DFT results

In3P2As (space group No. 5) / r2SCAN meta-GGA / hole eff. mass (directional harmonic avg.) 0.121 m₀
SnGe2Se6 (space group C2/c) / r2SCAN meta-GGA (remark: doubtful) / hole eff. mass (directional harmonic avg.) 0.889 m₀
MgTl2SiTe3Se (space group No. 8) / AM05 / hole eff. mass (directional harmonic avg.) 0.446 m₀ / alloy formation enthalpy from the I-42m parent compounds MgTl2SiTe4 and MgTl2SiSe4 3.987 meV atom⁻¹
AgAuAs2O4 (space group No. 6) / r2SCAN+D3(BJ) / hole eff. mass (directional harmonic avg.) 0.381 m₀
Ba3Bi2S8 (space group No. 164) / MS1 / hole eff. mass (directional harmonic avg.) 2.186 m₀
SrI2 (space group R-3m), sheet, 3 layers / DFT-LDA / hole eff. mass (directional harmonic avg.) 3.774 m₀
SrLu2F8 (space group No. 12) / DFT-LDA / hole eff. mass (directional harmonic avg.) 3.611 m₀
Al2Se3 (space group No. 36) / r2SCAN+D3(BJ) / hole eff. mass (directional harmonic avg.) 0.749 m₀ / Hill shear modulus 21.59 GPa / modulus of elasticity (Hill average) 54.60 GPa